Q: What does DFT (PBEsol) give for F diffusion along the Σ3 (111)[1-10] symmetric tilt grain boundary in bcc Mo (remark: the same calculation in r2SCAN missed its lab check)?
A: The solute segregation energy from the preferred site in bulk molybdenum (negative for binding) is -2.26 eV.